First-principles data

Q: What does r²SCAN+rVV10 give for a gain peak (mostly the O-H stretch of weakly hydrogen-bonded OH bonded to Si) in the infrared difference spectrum (after less before, reacting groups only, field normal to the surface, 20 cm-1 line width) of the step O-H* + Si(nPr)(OMe)3 → O-Si(nPr)(OMe)2* + MeOH on SiO2(101) (α-cristobalite, 4.9 single silanols/nm²) (cell area 1.6 nm²) (remark: not checked against measurements; the product may have lower forms)?
A: The infrared intensity gained (per cell, as that of one line of the same height) is 6.2 km/mol.

Q: What does r²SCAN+rVV10 give for a gain peak (mostly the symmetric N-H stretch of NH2 bonded to Si) in the infrared difference spectrum (after less before, reacting groups only, field normal to the surface, 20 cm-1 line width) of the step NH3(g) → NH2* + H* (at the two atoms of one dimer (bare Si and bare Si)) on bare Si(001)-2×1 (cell area 2.4 nm²) (remark: not checked against measurements; this method's intensities are noisy on Si and Ge, and weak ones by twofold or more; the product may have lower forms)?
A: The infrared intensity gained (per cell, as that of one line of the same height) is 3.6 km/mol.